Calculated properties

AlCrRh4Ga2 intermetallic [P4/mmm, #123] was studied in MS-PBEl (remark: doubtful: it includes the strain energy of another functional's geometry), where its formation enthalpy equals -0.73 eV atom⁻¹.
Within r2SCAN+D3(BJ), the niobium oxide Nb5O2 [I4/mmm, #139] is found to have an incompressibility of 224 GPa.
Within GGA-PBEsol, CoNi4Ru3 intermetallic [Cmm2, #35] is found to have a density of states within about 0.2 eV of the Fermi energy of 1.295 states/eV per atom, a spin polarization around the Fermi energy of 0.28 % and a maximum spin magnetic moment on a single atom of 0.957 Bohr magnetons.
Within MACE-MPA-0 (machine-learned potential), HfFeRhIn intermetallic [F-43m, #216] is found to have a lowest ω_opt(Γ) (< 0 if imaginary) of 131.9 cm^-1.
WNi4 intermetallic [I4/m, #87] (-3% biaxial strain in the (110) plane) was studied in r²SCAN, where its density of states within about 0.2 eV of the Fermi energy equals 0.799 states/eV per atom, its strain-induced change in total energy equals 26.65 meV/atom and its avg. in-plane stress (+ = tension) equals -12.85 GPa.
the rubidium copper bromide Rb2CuBr7 [I4/mmm, #139] was studied in HSE, where its formation enthalpy equals -0.91 eV atom⁻¹.
When unstrained LiTaO3 (R3c) is measured, the band gap is 4.7 eV. Within HSE, the lithium tantalum oxide LiTaO3 [R-3c, #167] (+6.75% shear strain between [0001] and [1-100]) is found to have a theoretical bandgap energy of 4.67 eV.
Within HSE, SrPd2AsP3 [Imm2] (-0.8% biaxial strain in the (010) plane) is found to have a mean atomic volume of 19.9 Å³/atom.
Zr3PdNiCuAl3 [P-6] was studied in r²SCAN, where its formation enthalpy equals -0.66 eV atom⁻¹.
Ti5In intermetallic [Cmmm, #65] (+1.5% uniaxial strain along [010]) was studied in WC, where its density of states within about 0.2 eV of the Fermi energy equals 1.391 states/eV per atom.
Within GGA-PBEsol, ordered Ta0.2Nb0.8Ru [P2/m, #10] is found to have a density of states within about 0.2 eV of the Fermi energy of 0.661 states/eV per atom.
PdIr6Sn4 [P3m1] was studied in r²SCAN, where its density of states within about 0.4 eV of the Fermi energy equals 0.613 states/eV per atom.